Task: estimate the r2SCAN result for a regular Si-Si bond with added 2 H near the interface of SiO2 on Si(001) (in the amorphous SiO₂, 0.2 Å away from interface 2) (remark: one site in one model; this method missed its lab check).
Answer: Si-H bond length (charge state 0) 1.452 Å, harmonic Si-H stretch wavenumber (charge state 0) 2437 cm-1, anharmonic Si-H stretch wavenumber (charge state 0) 2388 cm-1, harmonic Si-D stretch wavenumber (charge state 0) 1754 cm-1 and anharmonic Si-D stretch wavenumber (charge state 0) 1728 cm-1